First-principles data

Calculations on the reaction Hf(OiPr)* + 3 F* → Hf vacancy + HfF3(OiPr)(g) at a top Hf atom (originally bonded to 6 F; already out on the surface, 6.3 Å from its lattice site) on fluorinated monoclinic HfO2(-111), with 18.3 F per nm² (in a rebuilt form of the surface, 1.31 nm² cell) with HSE06-D3(BJ)//r²SCAN+rVV10 (remark: not checked against measurements; a state may be metastable; the surface has many rebuilt forms, and lower ones may exist; the surface is metastable, as it has a lower form) yield a desorption energy of the etch product of 2.57 eV.

Calculations on the reaction Al(PEt3)2* + 3 F* → AlF3(PEt3)2(g) at the added Al atom (originally bonded to 5 F) on defective α-AlF₃(011̄2) surface with one AlF₃ added as an ad-unit (1.92 nm² slab cell) with RPBE//r²SCAN+rVV10 (remark: not checked against measurements; a state may be metastable) yield a desorption energy of the etch product of 1.11 eV.

Calculations on the reaction ZrI* + 3 F* → Zr vacancy + ZrF3I(g) at a top Zr atom (originally bonded to 6 F) on amorphous ZrF₄ model (1.39 nm² slab cell) with HSE06-D3(BJ)//r²SCAN+rVV10 (remark: not checked against measurements; one site of one small amorphous model) yield a desorption energy of the etch product of 2.73 eV.

Calculations on the reaction Ni(C2H5)2* → Ni vacancy + Ni(C2H5)2(g) at a top Ni atom (originally bonded to 5 F) on NiF₂(110) facet (1.20 nm² slab cell) with HSE06-D3(BJ)//r²SCAN+rVV10 (remark: not checked against measurements; electrons also move or pair) yield a desorption energy of the etch product of 2.01 eV.

With RPBE//r²SCAN+rVV10, we obtain for the reaction In(tfac)* + 2 F* → In vacancy + InF2(tfac)(g) (tfac = trifluoroacetylacetonate) at a top In atom (originally bonded to 3 O and 3 F) on fluorinated bixbyite In₂O₃(111), F areal density 3.4 × 10¹⁴ cm⁻² (1.78 nm² slab cell) (remark: not checked against measurements; a state may be metastable) a desorption energy of the etch product of 2.47 eV.

Calculations on the reaction Sc(CF3COO)2* + F* → Sc vacancy + ScF(CF3COO)2(g) at a top Sc atom (originally bonded to 5 F) on ScF3(100) at its fivefold site (1.62 nm² cell) with rev-vdW-DF2//r²SCAN+rVV10 (remark: not checked against measurements; a state may be metastable; includes a rearrangement of the surface; the vacancy's form may be peculiar to r2SCAN+rVV10) yield a desorption energy of the etch product of 5.29 eV.

Calculations on the reaction SnBr4* → Sn vacancy + SnBr4(g) at a top Sn atom (originally bonded to 6 F) on SnF₄(001) facet (1.65 nm² slab cell) with ωB97M-V//r²SCAN+rVV10 (remark: not checked against measurements; a state may be metastable) yield a desorption energy of the etch product of 1.56 eV.

Calculations on the reaction Sr(NH2)* + F* → Sr vacancy + SrF(NH2)(g) at a top Sr atom (originally bonded to 7 F) on SrF₂(111) facet (1.29 nm² slab cell) with ωB97M-V//r²SCAN+rVV10 (remark: not checked against measurements) yield a desorption energy of the etch product of 6.54 eV.

With ωB97M-V//r²SCAN+rVV10, we obtain for the reaction GaH2* + F* → Ga vacancy + GaH2F(g) at a top Ga atom (originally bonded to 5 F) on fivefold site of GaF₃(011̄2) (2.01 nm² slab cell) (remark: not checked against measurements; a state may be metastable) a desorption energy of the etch product of 2.81 eV.

With HSE06-D3(BJ)//r²SCAN+rVV10, we obtain for the reaction La(tfac)2* + Cl* → La vacancy + LaCl(tfac)2(g) (tfac = trifluoroacetylacetonate) at a top La atom (originally bonded to 8 Cl) on LaCl3(10-10) (1.96 nm² cell) (remark: not checked against measurements) a desorption energy of the etch product of 4.44 eV.

With HSE06-D3(BJ)//r²SCAN+rVV10, we obtain for the reaction Fe(hfac)3* + 3 H* (on O) → Fe vacancy holding 3 H + Fe(hfac)3(g) at a top Fe atom (originally bonded to 5 O) on bare (011̄2) surface of α-Fe₂O₃ (1.35 nm² slab cell) (remark: not checked against measurements; a state may be metastable; another spin state is close in energy; crowded by its periodic images) a desorption energy of the etch product of 3.04 eV.

With ωB97M-V//r²SCAN+rVV10, we obtain for the reaction Pb(NMe2)2* → Pb vacancy + Pb(NMe2)2(g) at a top Pb atom (originally bonded to 7 F) on (111)-oriented β-PbF₂ surface (1.35 nm² slab cell) (remark: not checked against measurements; may include a rearrangement of the surface; the vacancy's form may be peculiar to r2SCAN+rVV10) a desorption energy of the etch product of 1.82 eV.

With HSE06-D3(BJ)//r²SCAN+rVV10, we obtain for the reaction Hf(NMe2)2* + 2 F* → Hf vacancy + HfF2(NMe2)2(g) at a top Hf atom (originally bonded to 6 F) on HfF₄(1̄11) facet (1.78 nm² slab cell) (remark: not checked against measurements; a state may be metastable) a desorption energy of the etch product of 3.40 eV.

With rev-vdW-DF2//r²SCAN+rVV10, we obtain for the reaction Y(py)* + 3 F* → Y vacancy + YF3(py)(g) (py = pyridine) at a top Y atom (originally bonded to 3 O and 3 F) on fluorinated bixbyite Y2O3(111), with 3.1 F per nm² (1.94 nm² cell) (remark: not checked against measurements; a state may be metastable) a desorption energy of the etch product of 7.04 eV.

With ωB97M-V//r²SCAN+rVV10, we obtain for the reaction Hf(tfac)3* + Cl* → Hf vacancy + HfCl(tfac)3(g) (tfac = trifluoroacetylacetonate) at a top Hf atom (originally bonded to 4 O and 3 Cl) on Cl-terminated m-HfO₂(1̄11) (9.2 Cl nm⁻²) (1.31 nm² slab cell) (remark: not checked against measurements; crowded by its periodic images; includes the strain of a crowded layer; may include a rearrangement of the surface) a desorption energy of the etch product of 2.43 eV.

With ωB97M-V//r²SCAN+rVV10, we obtain for the reaction Sn(tfac)4* + 4 H* (on O) → Sn vacancy holding 4 H + Sn(tfac)4(g) (tfac = trifluoroacetylacetonate) at a top Sn atom (originally bonded to 5 O) on bare (110) surface of rutile SnO₂ (1.29 nm² slab cell) (remark: not checked against measurements; a state may be metastable; crowded by its periodic images; sensitive to the slab's thickness) a desorption energy of the etch product of 4.06 eV.

With rev-vdW-DF2//r²SCAN+rVV10, we obtain for the reaction Cu(THF)* + Cl* → Cu vacancy + CuCl(THF)(g) at a top Cu atom (originally bonded to 3 Cl) on CuCl(110) facet (1.60 nm² slab cell) (remark: not checked against measurements; the whole slab distorted, so it may not be the real surface) a desorption energy of the etch product of 1.78 eV.

Calculations on the reaction In(PEt3)* + 3 F* → In vacancy + InF3(PEt3)(g) at a top In atom (originally bonded to 6 F) on InF₃(011̄2) facet (1.17 nm² slab cell) with rev-vdW-DF2//r²SCAN+rVV10 (remark: not checked against measurements) yield a desorption energy of the etch product of 4.12 eV.

Calculations on the reaction Zn(NMe3)2* + 2 F* → Zn vacancy + ZnF2(NMe3)2(g) at a top Zn atom (originally bonded to 5 F) on ZnF₂(110) facet (1.65 nm² slab cell) with RPBE//r²SCAN+rVV10 (remark: not checked against measurements; a state may be metastable) yield a desorption energy of the etch product of 0.74 eV.

With ωB97M-V//r²SCAN+rVV10, we obtain for the reaction MgCl2(CH3CN)* + 2 H* (on O) → Mg vacancy holding 2 H + MgCl2(CH3CN)(g) at a top Mg atom (originally bonded to 5 O) on clean MgO(100) surface (1.41 nm² slab cell) (remark: not checked against measurements; a state may be metastable) a desorption energy of the etch product of 2.71 eV.

With RPBE//r²SCAN+rVV10, we obtain for the reaction Si(OiPr)4* + 4 H* (on O) → Si vacancy holding 4 H + Si(OiPr)4(g) at a top Si atom (originally bonded to 4 O) on amorphous SiO₂ at a free-OH density of 1.4 nm⁻² (1.45 nm² slab cell) (remark: not checked against measurements; a state may be metastable; another Si also takes a fifth neighbour, which the equation doesn't show; one patch of a glass that a learned potential made; the site is in a strained three-membered ring; the surface is metastable, as it has a lower form) a desorption energy of the etch product of -0.44 eV.

Calculations on the reaction HfI* + 3 F* → Hf vacancy + HfF3I(g) at a top Hf atom (originally bonded to 6 F) on amorphous HfOF₂ model (1.39 nm² slab cell) with r²SCAN+rVV10 (remark: not checked against measurements; one site of one small amorphous model) yield a desorption energy of the etch product of 2.83 eV.

Calculations on the reaction Co(CF3COO)2* + 2 H* (on O) → Co vacancy holding 2 H + Co(CF3COO)2(g) at a top Co atom (originally bonded to 5 O) on clean CoO(100) surface (1.42 nm² slab cell) with r²SCAN+rVV10 (remark: not checked against measurements; a structure isn't fully relaxed; includes a rearrangement of the surface) yield a desorption energy of the etch product of 3.88 eV.

Calculations on the reaction Cr(NMe2)2* + F* → Cr vacancy + CrF(NMe2)2(g) at a top Cr atom (originally bonded to 5 F) on CrF3(01-12) at its fivefold site (1.27 nm² cell) with r²SCAN+rVV10 (remark: not checked against measurements; a state may be metastable; another spin state is close in energy; includes a rearrangement of the surface) yield a desorption energy of the etch product of 5.84 eV.